Calculated properties

Formula, Space group, Case, Method, Longest N–X distance (X = first-shell neighbor) [Å], ε⊥ (normal to the (010) plane) [%]
WMoN2, Pmm2, +1.5% biaxial strain in the (010) plane, GGA-PBE, 2.253, -0.964